LiPN2 in I-42d; HSE06; computed minimum direct energy gap: 6.05 eV
Lu2O2Se in P-3m1; HSE06; computed minimum direct energy gap: 3.11 eV; computed fundamental gap including spin–orbit effects: 2.86 eV